Computed values

With DFT-HSE06, we obtain for an O-on-N substitution in wurtzite aluminium nitride (charge 0, spin 1/2, about Cs symmetry, nucleus: Al with 4 N at 1.89 to 1.92 Å, 2.95 Å from the atom with the most spin) (remark: this charge is never the stable one) a ²⁷Al quadrupolar coupling constant of -2.55 MHz, an EFG asymmetry (V$_{xx}$ − V$_{yy}$)/V$_{zz}$ of 0.49, a site spin magnetisation (Voronoi-cell integration) of 0.056 electrons, a s contribution to the site's PAW-sphere spin magnetisation of -0.001 electrons, a l = 1 component of the spin population in the atom's PAW sphere of 0.004 electrons and an atomic d spin population ρ$_{d}$ (PAW sphere) of 0.006 electrons.

Calculations on an O vacancy defect complexed with an Al vacancy defect in theta-aluminum(III) oxide (charge +1, spin 1, on the Al site with 4 O at a mean 1.77 Å and the O site with 3 Al at a mean 1.83 Å, about C1 symmetry, nucleus: Al with 6 O at 1.82 to 1.95 Å, part of the defect, 3.57 Å from the atom with the most spin) with PBEsol on HSE06 geometries yield a ²⁷Al quadrupolar coupling constant of 5.97 MHz and a site spin magnetisation (Voronoi-cell integration) of -0.006 electrons.